Simulation summary

triclinic Na2Ba2UO2S4 [P-1, #2], fluorine substitutional on sulfur (F_S), site 2i at 0.32 0.66 0.82 | HSE06 hybrid DFT | (+1/0) charge transition level above the VBM: 1.20 eV | (+1/0) charge transition level below the CBM: 1.36 eV
orthorhombic BaAl4O7 [Pnma, #62], chlorine substitutional on oxygen (Cl_O), site 8d at 0.11 0.61 0.65, in the growth that favours it most | r²SCAN with HSE06 band edges (remark: further charges may be stable) | formation energy (E_F = E_g/2): 0.10 eV